{"formula": "α-quartz silica", "sg": "P3₂21, No. 154", "case": "oxygen vacancy (V_O), net magnetization 0 μB (q = 0), 1 μB (q = -1)", "xc": "HISS", "remark": "the same atoms are lower as another defect; such barriers missed their lab check, and real ones can be far lower", "classical activation energy for electron capture at charge 0, from the CC diagram [eV]": 0.35}
{"formula": "fluorinated wurtzite ZnO(10-10), with 11.9 F per nm²", "case": "ligand transfer F* + Zn(CH3)2 → CH3* + ZnF(CH3), which hands CH3 to a top Zn atom (originally bonded to 4 F and 1 O), 1.34 nm² cell", "xc": "r2SCAN+rVV10", "remark": "not checked against measurements; the surface is metastable, as it has a lower form", "adsorption energy before reaction (negative if bound) [eV]": -0.61, "reaction energy from the separated reactants to the separated products, in the surface's lowest form found [eV]": 0.28}